vdW-DF-cx predicts that TaNbMo6 (P4/mmm) has a D(E) averaged from about 0.4 eV below to about 0.4 eV above EF of 0.533 states/eV per atom.

LDA predicts that Si substituting for Al in purple plague (AuAl2) (Fm-3m) (1 in 16) has a D(E) averaged from about 0.4 eV below to about 0.4 eV above EF of 0.276 states/eV per atom.

optPBE-vdW gives Hf4TiC5 (I4/m) a D(E) averaged from about 0.4 eV below to about 0.4 eV above EF of 0.141 states/eV per atom.

optB88-vdW predicts that rhombohedral BaCaPt3Cu (R3m, no. 160) has a D(E) averaged from about 0.4 eV below to about 0.4 eV above EF of 0.477 states/eV per atom.

HSE06 gives a neutral vacancy on the Sc sublattice in a sheet of ScTe3 (32-site supercell) (remark: doubtful) a D(E) averaged from about 0.4 eV below to about 0.4 eV above EF of 0.342 states/eV per atom.

r2SCAN gives tetragonal PdGa4Al (I4/mcm, no. 140) (remark: doubtful) a D(E) averaged from about 0.4 eV below to about 0.4 eV above EF of 0.236 states/eV per atom.

r2SCAN predicts that tetragonal Ti3Au4 (I4/mmm, no. 139) has a D(E) averaged from about 0.4 eV below to about 0.4 eV above EF of 0.550 states/eV per atom, a spin polarization near the Fermi level of 14.44 % and a largest atomic spin magnetic moment of 0.526 μB.

BEEF-vdW predicts that a Pt atom occupying an Au lattice site (5-fold site) in tetragonal La2PdAu3Ge4 (P4mm, no. 99) (site fraction 1/12) has a D(E) averaged from about 0.4 eV below to about 0.4 eV above EF of 0.411 states/eV per atom.

AM05 predicts that orthorhombic TaCoSi (Pnma, no. 62) has a D(E) averaged from about 0.4 eV below to about 0.4 eV above EF of 0.461 states/eV per atom.

r2SCAN predicts that cubic MgNiH3 (Pm-3m, no. 221) has a D(E) averaged from about 0.4 eV below to about 0.4 eV above EF of 0.120 states/eV per atom.

r²SCAN+rVV10 gives a neutral W-on-Co antisite in WMoRu5Co (Amm2) (32-atom cell) a D(E) averaged from about 0.4 eV below to about 0.4 eV above EF of 0.861 states/eV per atom.

vdW-DF-cx gives tetragonal ZrNb2N (P4/nmm, no. 129) a D(E) averaged from about 0.4 eV below to about 0.4 eV above EF of 0.769 states/eV per atom.

PBEsol predicts that a neutral vacancy on the Ti sublattice in trigonal Ti3Nb3Ge2Si (P31m, no. 157) (27-site supercell) has a D(E) averaged from about 0.4 eV below to about 0.4 eV above EF of 0.495 states/eV per atom.

r²SCAN+SOC predicts that Ca3GaO (Pm-3m) has a D(E) averaged from about 0.4 eV below to about 0.4 eV above EF of 0.516 states/eV per atom.

r2SCAN predicts that a neutral Mo-on-W antisite (site 2 of 3) in W7Mo5 (Cmmm) (24-atom cell) has a D(E) averaged from about 0.4 eV below to about 0.4 eV above EF of 0.520 states/eV per atom.

HSE12+SOC predicts that a Ga atom occupying a Si lattice site in trigonal Zr2TaSiC4 (P3m1, no. 156) (site fraction 1/4) has a D(E) averaged from about 0.4 eV below to about 0.4 eV above EF of 0.252 states/eV per atom.

HSE06 gives trigonal MnFeGe (P31m, no. 157) (remark: doubtful: this method may have relaxed the cell to another structure than the given one) a D(E) averaged from about 0.4 eV below to about 0.4 eV above EF of 0.360 states/eV per atom, a spin polarization near the Fermi level of -8.33 % and a largest atomic spin magnetic moment of 3.877 μB.

HSE06 gives monoclinic Ni5As2 (C2/c, no. 15) a D(E) averaged from about 0.4 eV below to about 0.4 eV above EF of 0.375 states/eV per atom.

r2SCAN gives a Pb atom occupying a Fe lattice site (site 2 of 2) in hexagonal BaFeO3 (site fraction 1/6) a D(E) averaged from about 0.4 eV below to about 0.4 eV above EF of 0.151 states/eV per atom, a spin polarization near the Fermi level of -75.62 %, a total magnetic moment per cell of 18 μB and a largest atomic spin magnetic moment of 3.779 μB.

r2SCAN gives a W atom occupying an Ir lattice site (site 1 of 2) in orthorhombic TaIr (Pmma, no. 51) (8.33% W-doped) a D(E) averaged from about 0.4 eV below to about 0.4 eV above EF of 0.729 states/eV per atom.

HSE06 predicts that a Ti atom occupying a Si lattice site in hexagonal Co3Si (P6_3/mmc, no. 194) (site fraction 1/6) has a D(E) averaged from about 0.4 eV below to about 0.4 eV above EF of 0.492 states/eV per atom.

PBEsol gives an Ag atom occupying a Pd lattice site (next to 8 Pd and 4 Te) in monoclinic Pd5Au2Te (C2/m, no. 12) (site fraction 1/20) a D(E) averaged from about 0.4 eV below to about 0.4 eV above EF of 0.600 states/eV per atom.

HSE12s predicts that a Ga atom occupying a Si lattice site (6-fold site) in trigonal Ti2MoC2Si (P3m1, no. 156) (site fraction 1/8) has a D(E) averaged from about 0.4 eV below to about 0.4 eV above EF of 0.302 states/eV per atom.

r²SCAN-L gives cubic Ba2ScHfO6 (Fm-3m, no. 225) a D(E) averaged from about 0.4 eV below to about 0.4 eV above EF of 0.734 states/eV per atom.